1. MnFeB2 (Pmc21): MACE-MPA-0 (machine-learned potential) volume per atom 7.9 Å^3/atom